Computed values

DFT-HSE06 gives a vacancy on the O sublattice complexed with Zr-site Al (V_O–Al_Zr) in monoclinic ZrO2 in #14 (charge +2, spin 1/2, on the O site with 3 Zr at a mean 2.09 Å, about C1 symmetry, nucleus: Zr with 7 O at 2.04 to 2.30 Å, 4.35 Å from the atom with the most spin) (remark: the isotropic part is numerically unsure by about 3 MHz; the isotropic part lacks core polarization) a smallest-magnitude principal value of the ⁹¹Zr hyperfine tensor of -3.75 MHz, an A(⁹¹Zr) principal value (middle in magnitude) of -3.89 MHz and a zirconium-91 principal hyperfine coupling (largest in magnitude) of -8.81 MHz.